Simulation summary

r2SCAN+D3(BJ) run on PdSe₂ (palladium diselenide) (space group P6₃/mmc) finished: heat of formation = -0.03 eV/atom
DFT-PBEsol run on Ni2AuAl (space group P4/mmm) finished: heat of formation = -0.36 eV/atom
DFT-PBEsol run on Cd₇ZnSeTe₇ (space group R3m) finished: heat of formation = -0.39 eV/atom
DFT-PBEsol run on VMo₂C₂ (space group R-3m) finished: heat of formation = -0.30 eV/atom
rev-vdW-DF2 run on Ni₂CoSn (space group F-43m) (remark: doubtful: it includes the strain energy of another functional's geometry) finished: heat of formation = -0.04 eV/atom
DFT-HSE06 run on Hf₃ZrSb₂As₂ (space group P-3m1), P-3m1 ordering, 20% unlike pairs (remark: doubtful: it includes the strain energy of another functional's geometry) finished: heat of formation = -1.01 eV/atom
SevenNet-0 (machine-learned potential) run on Au2CdSiSe4 (space group I-42m) finished: heat of formation = -0.27 eV/atom
MACE-MPA-0 (machine-learned potential) run on Fe₂Pd₃Ni (space group C2/m) finished: heat of formation = -0.06 eV/atom
optB88-vdW run on Au5Cu3 (space group P4/mmm) finished: heat of formation = -0.05 eV/atom
DFT-PBEsol run on LuPdSn2 (space group P4/nmm) finished: heat of formation = -0.68 eV/atom
DFT-PBEsol run on In₂Ga₂SeTe₃ (space group Fmm2) finished: heat of formation = -0.31 eV/atom
DFT-r2SCAN run on Na₂TlAsO₄ (space group I-42m) finished: heat of formation = -1.66 eV/atom
DFT-PBEsol run on NbNi₄Al (space group F-43m) finished: heat of formation = -0.33 eV/atom
DFT-r2SCAN run on BaS₆ (space group C2/c) finished: heat of formation = -0.65 eV/atom
PET-OMat-S (machine-learned potential) run on MgHg₂Zn₂Te₅ (space group R3m), R3m ordering, 36% unlike pairs finished: heat of formation = -0.41 eV/atom
DFT-PBEsol run on LaAg2O4 (space group I41/a) finished: heat of formation = -1.42 eV/atom